Simulation summary

LaY3AgAu [I4/mmm]; MACE-MPA-0 (machine-learned potential); transverse speed of sound in a polycrystal: 1.869 km/s; elastic Debye temperature: 205.2 K
monoclinic ZnHg3Se4 [Cm]; Stillinger-Weber (force field); transverse speed of sound in a polycrystal: 1.661 km/s; elastic Debye temperature: 185.6 K
cubic Nb6TeSe [Pm-3]; r2SCAN meta-GGA; transverse speed of sound in a polycrystal: 3.100 km/s; elastic Debye temperature: 395.3 K
monoclinic CdZnHg2Se3Te [Cm]; PET-OMAD-S (machine-learned potential); transverse speed of sound in a polycrystal: 1.526 km/s; elastic Debye temperature: 167.7 K
orthorhombic Li3TaNb2Co3Al3 [Imm2]; PET-OMat-S+D3(BJ) (machine-learned potential); transverse speed of sound in a polycrystal: 3.795 km/s; elastic Debye temperature: 536.3 K
monoclinic Sc6BiSb2Se3 [C2/m]; r2SCAN meta-GGA; transverse speed of sound in a polycrystal: 2.827 km/s; elastic Debye temperature: 328.0 K
monoclinic Cu4Zn2Si2S6TeSe [Pm]; SevenNet-0 (machine-learned potential); transverse speed of sound in a polycrystal: 2.201 km/s; elastic Debye temperature: 272.6 K
orthorhombic W2AlGe3 [Amm2]; PET-OMAD-S (machine-learned potential); transverse speed of sound in a polycrystal: 3.314 km/s; elastic Debye temperature: 443.7 K
Sc8RuPtPd4Zn2 [C2/m]; SevenNet-l3i5 (machine-learned potential); transverse speed of sound in a polycrystal: 1.662 km/s; elastic Debye temperature: 213.5 K
tetragonal LaYMg2Cd4 [P4/mmm]; DFT (PBEsol); transverse speed of sound in a polycrystal: 2.069 km/s; elastic Debye temperature: 240.1 K
Li4Sr4BiSb3 [I4mm]; r2SCAN meta-GGA; transverse speed of sound in a polycrystal: 2.323 km/s; elastic Debye temperature: 250.9 K
ZrTi3Co4Ge4 [Cm]; PET-OMat-S (machine-learned potential); transverse speed of sound in a polycrystal: 2.853 km/s; elastic Debye temperature: 388.6 K
monoclinic Mg8RuRh3Ir2Au2 [Pm]; PET-OMAD-S (machine-learned potential); transverse speed of sound in a polycrystal: 2.550 km/s; elastic Debye temperature: 342.8 K
tetragonal Pt4NiPd5Cu2 [I4/mmm]; EAM (force field); transverse speed of sound in a polycrystal: 2.025 km/s; elastic Debye temperature: 281.8 K
V3Ni2Ir [C2/m]; SevenNet-0 (machine-learned potential); transverse speed of sound in a polycrystal: 2.180 km/s; elastic Debye temperature: 314.8 K
Fr8Hg2As3P [Pm]; PET-MAD-S 1.6 (machine-learned potential); transverse speed of sound in a polycrystal: 1.026 km/s; elastic Debye temperature: 94.43 K